Q: What does DFT (r2SCAN) give for FeSc2C2 in C2/m?
A: The shortest nearest-neighbor distance is 1.858 Å.

Task: estimate the DFT (r2SCAN) result for MoTa2Ge2Si4 in C2.
Answer: shortest nearest-neighbor distance 2.527 Å

Task: estimate the DFT (r2SCAN) result for V2Mo2C3 in C2/m.
Answer: shortest nearest-neighbor distance 2.016 Å

Task: estimate the DFT (r2SCAN) result for MoTi4HfN6 in C2/m.
Answer: shortest nearest-neighbor distance 2.064 Å